DFT results

At the harmonic transition-state theory on r²SCAN+rVV10//rev-vdW-DF2 level, MoOCl4* + H* → MoOCl3* + HCl* on Mo(110) predosed to 10.7 H per nm² (surface cell area 1.12 nm²) (remark: the same calculation in rev-vdW-DF2 missed its lab check on clean surfaces' barriers; an adsorbed state may be short-lived; it may split as it lands; the layer rearranges into a higher form than its reference, and a lower one may exist; only an estimate, as no saddle converged; may be too fast, as any rise to the separated fragments isn't counted) shows a log10 of the forward rate constant in s⁻¹ (200 °C, per site at unit coverages) of -8.8, a log10 of the forward rate constant in s⁻¹ (300 °C, per site at unit coverages) of -4.6 and a log10 of the forward rate constant in s⁻¹ (400 °C, per site at unit coverages) of -1.6.
According to harmonic transition-state theory on rev-vdW-DF2, SiCl3N(C(CH3)(NCH3))(CH3)* → SiCl2N(C(CH3)(NCH3))(CH3)* + Cl* on Si-terminated RhSi(011) (MnP-type, b < a < c) (remark: this method missed its lab check on barriers; a lower, chelated state may have been missed; the saddle is mainly another motion than the bond's breaking) has a log10 of the forward rate constant in s⁻¹ (200 °C) of 7.9, a log10 of the forward rate constant in s⁻¹ (300 °C) of 8.7 and a log10 of the forward rate constant in s⁻¹ (400 °C) of 9.2.
At the harmonic transition-state theory on optB88-vdW//rev-vdW-DF2 level, the ring-opening step cyclo[CCCHCHCH]* → CCHCHCHC* on Al/Ni-terminated NiAl(110) (remark: the same calculation in rev-vdW-DF2 missed its lab check on barriers) shows a log10 of the forward rate constant in s⁻¹ (200 °C) of 6.0, a log10 of the forward rate constant in s⁻¹ (300 °C) of 7.3, a log10 of the forward rate constant in s⁻¹ (400 °C) of 8.1 and a log10 of the backward rate constant in s⁻¹ (300 °C) of 6.5.
At the harmonic transition-state theory on rev-vdW-DF2 level, loss of the CH3C(CH)CHC(CH2)CH3 ligand from Ru(CH3C(CH)CHC(CH2)CH3)* to the Ru(0001) surface, leaving Ru* (remark: this method missed its lab check on barriers) shows a log10 of the forward rate constant in s⁻¹ (200 °C) of 7.2, a log10 of the forward rate constant in s⁻¹ (300 °C) of 8.1, a log10 of the forward rate constant in s⁻¹ (400 °C) of 8.7 and a log10 of the backward rate constant in s⁻¹ (300 °C, per site at unit coverages) of 4.7.
According to harmonic transition-state theory on r²SCAN+rVV10//rev-vdW-DF2, the reaction ScCl3* + Al* → ScCl2* + AlCl* on Al/Sc-terminated Al3Sc(111) precovered with 16.4 Al per nm² (surface cell area 1.16 nm²) (remark: the same calculation in rev-vdW-DF2 missed its lab check on clean surfaces' barriers; the surface itself rearranges; the layer rearranges into a lower form than its reference; an adsorbed state may be short-lived; may be too fast, as any rise to the separated fragments isn't counted) has a log10 of the forward rate constant in s⁻¹ (200 °C, per site at unit coverages) of 4.4, a log10 of the forward rate constant in s⁻¹ (300 °C, per site at unit coverages) of 5.9 and a log10 of the forward rate constant in s⁻¹ (400 °C, per site at unit coverages) of 7.0.
At the harmonic transition-state theory on rev-vdW-DF2 level, CH2OH* → CH2* + OH* on Rh(111) (remark: this method missed its lab check on barriers) shows a log10 of the forward rate constant in s⁻¹ (200 °C) of 3.9, a log10 of the forward rate constant in s⁻¹ (300 °C) of 5.5, a log10 of the forward rate constant in s⁻¹ (400 °C) of 6.7 and a log10 of the backward rate constant in s⁻¹ (300 °C, per site at unit coverages) of 1.9.
According to harmonic transition-state theory on RPBE//rev-vdW-DF2, SiClF2(ads) → SiF2(ads) + Cl(ads) on Si-terminated tetragonal WSi2(112) (remark: the saddle has no imaginary mode on a rigid slab; the surface itself rearranges) has a log10 of the forward rate constant in s⁻¹ (200 °C) of 6.8, a log10 of the forward rate constant in s⁻¹ (300 °C) of 7.7, a log10 of the forward rate constant in s⁻¹ (400 °C) of 8.4 and a log10 of the backward rate constant in s⁻¹ (300 °C, per site at unit coverages) of 7.3.
According to harmonic transition-state theory on r²SCAN+rVV10//rev-vdW-DF2, Co(C2H5)Cl* + H* -> CoCl* + C2H6* on Al/Co-terminated CoAl (110) (remark: the same calculation in rev-vdW-DF2 missed its lab check on barriers; the energy of spin polarization is rev-vdW-DF2's; the program warned about an electronic state; only an estimate, as no saddle converged; the slab's lower magnetic state isn't used) has a log10 of the forward rate constant in s⁻¹ (200 °C, per site at unit coverages) of 6.8, a log10 of the forward rate constant in s⁻¹ (300 °C, per site at unit coverages) of 8.0, a log10 of the forward rate constant in s⁻¹ (400 °C, per site at unit coverages) of 8.8 and a log10 of the backward rate constant in s⁻¹ (300 °C, per site at unit coverages) of 9.0.
According to harmonic transition-state theory on optB88-vdW//rev-vdW-DF2, the reaction CCCHCHO* + O* → CCCHCO* + OH* on Cu(111) (remark: the same calculation in rev-vdW-DF2 missed its lab check on barriers) has a log10 of the forward rate constant in s⁻¹ (200 °C, per site at unit coverages) of -2.0, a log10 of the forward rate constant in s⁻¹ (300 °C, per site at unit coverages) of 0.6, a log10 of the forward rate constant in s⁻¹ (400 °C, per site at unit coverages) of 2.4 and a log10 of the backward rate constant in s⁻¹ (300 °C, per site at unit coverages) of 3.1.
According to harmonic transition-state theory on optB88-vdW//rev-vdW-DF2, CH3CH* dissociation into CH3C* and H* on the Si-terminated C49-TiSi2(021) surface (a < c < b) (remark: the same calculation in rev-vdW-DF2 missed its lab check on barriers) has a log10 of the forward rate constant in s⁻¹ (200 °C) of 6.5, a log10 of the forward rate constant in s⁻¹ (300 °C) of 7.6, a log10 of the forward rate constant in s⁻¹ (400 °C) of 8.4 and a log10 of the backward rate constant in s⁻¹ (300 °C, per site at unit coverages) of 4.2.
According to harmonic transition-state theory on rev-vdW-DF2, the reaction SiOC(CH3)(CHC(CH3)(O))* → acac* + Si* on Si-terminated PtSi(011) (axes b < a < c) (acac: acetylacetonate) (remark: this method missed its lab check on barriers; the barrier may be too low, as DFT didn't follow the whole path; a much lower path may exist) has a log10 of the forward rate constant in s⁻¹ (200 °C) of -0.1, a log10 of the forward rate constant in s⁻¹ (300 °C) of 2.4, a log10 of the forward rate constant in s⁻¹ (400 °C) of 4.1 and a log10 of the backward rate constant in s⁻¹ (300 °C, per site at unit coverages) of 4.2.
At the harmonic transition-state theory on rev-vdW-DF2 level, cyclo[CH(SiCl3)CHCHCHCH]_ads → Cp_ads + SiCl3_ads on IrSi(011) (Si termination, b < a < c) (remark: this method missed its lab check on barriers) shows a log10 of the forward rate constant in s⁻¹ (200 °C) of -2.3, a log10 of the forward rate constant in s⁻¹ (300 °C) of 0.7, a log10 of the forward rate constant in s⁻¹ (400 °C) of 2.8, a log10 of the backward rate constant in s⁻¹ (300 °C, per site at unit coverages) of -5.8 and a log10 of the reaction probability per collision from the gas (300 °C) of -3.2.
At the harmonic transition-state theory on r²SCAN+rVV10//rev-vdW-DF2 level, Al(CH3)2* + RuCl4* -> Al(CH3)2Cl* + RuCl3* on Al-terminated RuAl (100) (remark: the same calculation in rev-vdW-DF2 missed its lab check on barriers) shows a log10 of the forward rate constant in s⁻¹ (200 °C, per site at unit coverages) of 9.9, a log10 of the forward rate constant in s⁻¹ (300 °C, per site at unit coverages) of 10.3 and a log10 of the forward rate constant in s⁻¹ (400 °C, per site at unit coverages) of 10.7.
At the harmonic transition-state theory on rev-vdW-DF2 level, transfer of the cyclo-C(CH2)CHCHCHCH ligand from the Ir adatom of Ir(cyclo-C(CH2)CHCHCHCH)* to the Ir(111) surface (remark: this method missed its lab check on barriers) shows a log10 of the forward rate constant in s⁻¹ (200 °C) of 1.9, a log10 of the forward rate constant in s⁻¹ (300 °C) of 3.6, a log10 of the forward rate constant in s⁻¹ (400 °C) of 4.7 and a log10 of the backward rate constant in s⁻¹ (300 °C, per site at unit coverages) of 4.9.
According to harmonic transition-state theory on optB88-vdW//rev-vdW-DF2, the splitting of SiH3SiH2* into SiH3* and SiH2* on the silicon-terminated (021) face of ZrSi2 (c the shortest axis, b the longest) (remark: the same calculation in rev-vdW-DF2 missed its lab check on barriers) has a log10 of the forward rate constant in s⁻¹ (200 °C) of 7.3, a log10 of the forward rate constant in s⁻¹ (300 °C) of 8.3, a log10 of the forward rate constant in s⁻¹ (400 °C) of 9.0 and a log10 of the backward rate constant in s⁻¹ (300 °C, per site at unit coverages) of 2.6.
According to harmonic transition-state theory on rev-vdW-DF2, MoO2Cl2* → MoOCl2* + O* on Si-terminated tetragonal MoSi2(112) with 16.9 preadsorbed Si atoms/nm² (surface cell area 1.24 nm²) (remark: this method missed its lab check on clean surfaces' barriers; the surface itself rearranges; the layer rearranges into a lower form than its reference; the layer has a lower arrangement that the search missed; the saddle has no imaginary mode on a rigid slab; counts from the reactant's rearranged layer; the top may be too high, as its layer is in a higher form than the reactant's; the saddle is mainly another motion than the bond's breaking; may be too fast, as any rise to the separated fragments isn't counted; further bonds break past the saddle) has a log10 of the forward rate constant in s⁻¹ (200 °C) of 9.8, a log10 of the forward rate constant in s⁻¹ (300 °C) of 10.1 and a log10 of the forward rate constant in s⁻¹ (400 °C) of 10.2.
According to harmonic transition-state theory on r²SCAN+rVV10//rev-vdW-DF2, the reaction cyclo[CH(SiI3)CHCHCHCH]* → (Cp)* + SiI3* on Si-terminated Mo3Si(110) (remark: the same calculation in rev-vdW-DF2 missed its lab check on barriers) has a log10 of the forward rate constant in s⁻¹ (200 °C) of 6.2, a log10 of the forward rate constant in s⁻¹ (300 °C) of 7.4, a log10 of the forward rate constant in s⁻¹ (400 °C) of 8.2, a log10 of the backward rate constant in s⁻¹ (300 °C, per site at unit coverages) of 1.9 and a log10 of the reaction probability per collision from the gas (300 °C) of 0.0.
At the harmonic transition-state theory on rev-vdW-DF2 level, the reaction WOF4* + AlH2* → WOF3* + AlH2F* on W(110) (remark: this method missed its lab check on barriers) shows a log10 of the forward rate constant in s⁻¹ (200 °C, per site at unit coverages) of 9.7, a log10 of the forward rate constant in s⁻¹ (300 °C, per site at unit coverages) of 10.1, a log10 of the forward rate constant in s⁻¹ (400 °C, per site at unit coverages) of 10.4 and a log10 of the backward rate constant in s⁻¹ (300 °C, per site at unit coverages) of -5.3.
According to harmonic transition-state theory on rev-vdW-DF2, Mo(H2O)(NH)* → Mo(NH)* + H2O* on the Mo/N-terminated β-Mo2N(001) surface (remark: this method missed its lab check on barriers) has a log10 of the forward rate constant in s⁻¹ (200 °C) of 6.8, a log10 of the forward rate constant in s⁻¹ (300 °C) of 7.8 and a log10 of the forward rate constant in s⁻¹ (400 °C) of 8.5.
According to harmonic transition-state theory on RPBE//rev-vdW-DF2, the loss of one H atom from adsorbed CHCCCHCHC to the Al/Ir-terminated IrAl(110) surface, leaving CCHCHCCC* and H* has a log10 of the forward rate constant in s⁻¹ (200 °C) of 4.3, a log10 of the forward rate constant in s⁻¹ (300 °C) of 5.9, a log10 of the forward rate constant in s⁻¹ (400 °C) of 7.0 and a log10 of the backward rate constant in s⁻¹ (300 °C, per site at unit coverages) of 4.0.
At the harmonic transition-state theory on optB88-vdW//rev-vdW-DF2 level, the reaction Ti(CH3)* + H* → Ti* + CH4* on N/Ti-terminated TiN(100) (remark: the same calculation in rev-vdW-DF2 missed its lab check on barriers; the saddle is only one stage's, and another may be higher; a lower minimum lies just before the saddle; DFT didn't follow the whole path) shows a log10 of the forward rate constant in s⁻¹ (200 °C, per site at unit coverages) of 10.1, a log10 of the forward rate constant in s⁻¹ (300 °C, per site at unit coverages) of 10.7 and a log10 of the forward rate constant in s⁻¹ (400 °C, per site at unit coverages) of 11.1.
At the harmonic transition-state theory on rev-vdW-DF2 level, the loss of one H atom from adsorbed SiH3I to the Si/Ti-terminated Ti5Si3(0001) surface, leaving SiH2I* and H* (remark: this method missed its lab check on barriers; the program warned about an electronic state; an adsorbate has partly split; the barrier may be too low, as DFT didn't follow the whole path; it probably has a faster way to split) shows a log10 of the forward rate constant in s⁻¹ (200 °C) of 9.9, a log10 of the forward rate constant in s⁻¹ (300 °C) of 10.5 and a log10 of the forward rate constant in s⁻¹ (400 °C) of 11.0.
At the harmonic transition-state theory on rev-vdW-DF2 level, the reaction Al(CH3CH(CH3)O)(N(CH3)2)* → Al(CH3CH(CH3)O)* + N(CH3)2* on Al-terminated Al3Ti(110) (remark: this method missed its lab check on barriers) shows a log10 of the forward rate constant in s⁻¹ (200 °C) of 2.4, a log10 of the forward rate constant in s⁻¹ (300 °C) of 4.5, a log10 of the forward rate constant in s⁻¹ (400 °C) of 5.9 and a log10 of the backward rate constant in s⁻¹ (300 °C, per site at unit coverages) of 8.6.
At the harmonic transition-state theory on RPBE//rev-vdW-DF2 level, the reaction AlH(CH3)2Br* + TiBr3* → Ti(CH3)Br3* + AlH(CH3)Br* on Al-terminated γ-TiAl(110) (remark: a bond is so stretched that an adsorbate may be little more than its pieces; may include the slab's own magnetism; the path may rise further; the barrier may be far too high, as the path may not begin at the reactant's lowest pose; only an estimate, as no saddle converged) shows a log10 of the forward rate constant in s⁻¹ (200 °C, per site at unit coverages) of 3.7, a log10 of the forward rate constant in s⁻¹ (300 °C, per site at unit coverages) of 5.1 and a log10 of the forward rate constant in s⁻¹ (400 °C, per site at unit coverages) of 6.0.
According to harmonic transition-state theory on r²SCAN+rVV10//rev-vdW-DF2, the reaction TiBr4* + SiI3* → TiBr3* + SiBrI3* on Si-terminated TiSi(210) (axes b < c < a) (remark: the same calculation in rev-vdW-DF2 missed its lab check on barriers; an adsorbate has partly split; close to its periodic image, so may depend on the cell's size; a lower path, on which other bonds change too, may exist; a much lower path may exist; no saddle was found on the path) has a log10 of the forward rate constant in s⁻¹ (200 °C, per site at unit coverages) of -4.4, a log10 of the forward rate constant in s⁻¹ (300 °C, per site at unit coverages) of -1.3, a log10 of the forward rate constant in s⁻¹ (400 °C, per site at unit coverages) of 0.9 and a log10 of the backward rate constant in s⁻¹ (300 °C, per site at unit coverages) of 1.0.
According to harmonic transition-state theory on r²SCAN+rVV10//rev-vdW-DF2, Me-amd* + SiI2* formation from SiI2N(C(CH3)(NCH3))(CH3)* on (111)-oriented, Si-terminated NiSi2 (Me-amd: N,N'-dimethylacetamidinate) (remark: the same calculation in rev-vdW-DF2 missed its lab check on barriers; a reactant or product has no intact minimum) has a log10 of the forward rate constant in s⁻¹ (200 °C) of 4.9, a log10 of the forward rate constant in s⁻¹ (300 °C) of 6.4 and a log10 of the forward rate constant in s⁻¹ (400 °C) of 7.3.
At the harmonic transition-state theory on RPBE//rev-vdW-DF2 level, the reaction iPr-amd* → CH3CH(CH3)NC(CH3)NC(CH3)CH3* + H* on Ni-terminated δ-Ni2Si(100) (axes b < a < c) (iPr-amd: N,N'-diisopropylacetamidinate) shows a log10 of the forward rate constant in s⁻¹ (200 °C) of 5.0, a log10 of the forward rate constant in s⁻¹ (300 °C) of 6.5, a log10 of the forward rate constant in s⁻¹ (400 °C) of 7.5 and a log10 of the backward rate constant in s⁻¹ (300 °C, per site at unit coverages) of 6.1.
According to harmonic transition-state theory on optB88-vdW//rev-vdW-DF2, the loss of one H atom from adsorbed CH3CCHCCH2 to the Ni/Si-terminated NiSi(111) surface, leaving CH2CCHCCH2* and H* (remark: the same calculation in rev-vdW-DF2 missed its lab check on barriers) has a log10 of the forward rate constant in s⁻¹ (200 °C) of 2.7, a log10 of the forward rate constant in s⁻¹ (300 °C) of 4.4, a log10 of the forward rate constant in s⁻¹ (400 °C) of 5.7 and a log10 of the backward rate constant in s⁻¹ (300 °C, per site at unit coverages) of 3.6.
According to harmonic transition-state theory on r²SCAN+rVV10//rev-vdW-DF2, the loss of one F atom from adsorbed AlH2F to the Al/Rh-terminated RhAl(110) surface, leaving AlH2* and F* (remark: the same calculation in rev-vdW-DF2 missed its lab check on barriers; the saddle has no imaginary mode on a rigid slab) has a log10 of the forward rate constant in s⁻¹ (200 °C) of -4.4, a log10 of the forward rate constant in s⁻¹ (300 °C) of -1.6, a log10 of the forward rate constant in s⁻¹ (400 °C) of 0.4, a log10 of the backward rate constant in s⁻¹ (300 °C, per site at unit coverages) of 10.3 and a log10 of the reaction probability per collision from the gas (300 °C) of 0.0.
At the harmonic transition-state theory on optB88-vdW//rev-vdW-DF2 level, the surface reaction CH2CHCHC_ads → CHCHCHC_ads + H_ads on single-crystal Ni(111) (remark: the same calculation in rev-vdW-DF2 missed its lab check on barriers) shows a log10 of the forward rate constant in s⁻¹ (200 °C) of 6.6, a log10 of the forward rate constant in s⁻¹ (300 °C) of 7.7, a log10 of the forward rate constant in s⁻¹ (400 °C) of 8.5 and a log10 of the backward rate constant in s⁻¹ (300 °C, per site at unit coverages) of 7.7.
At the harmonic transition-state theory on r²SCAN+rVV10//rev-vdW-DF2 level, the reaction of adsorbed Hf(NH2)I4 to give adsorbed Hf(HI)(NH)I3 on a slab of HfN(100) terminated by Hf/N (remark: the same calculation in rev-vdW-DF2 missed its lab check on barriers; the program warned about an electronic state) shows a log10 of the forward rate constant in s⁻¹ (200 °C) of -2.6, a log10 of the forward rate constant in s⁻¹ (300 °C) of 0.3, a log10 of the forward rate constant in s⁻¹ (400 °C) of 2.4 and a log10 of the backward rate constant in s⁻¹ (300 °C) of 11.7.
At the harmonic transition-state theory on optB88-vdW//rev-vdW-DF2 level, the reaction Hacac* → acac* + H* on Ru/Si-terminated CsCl-type RuSi(110) (Hacac: acetylacetone (enol), acac: acetylacetonate) (remark: the same calculation in rev-vdW-DF2 missed its lab check on barriers) shows a log10 of the forward rate constant in s⁻¹ (200 °C) of 9.6, a log10 of the forward rate constant in s⁻¹ (300 °C) of 10.5, a log10 of the forward rate constant in s⁻¹ (400 °C) of 11.2, a log10 of the backward rate constant in s⁻¹ (300 °C, per site at unit coverages) of 7.4 and a log10 of the reaction probability per collision from the gas (300 °C) of -1.1.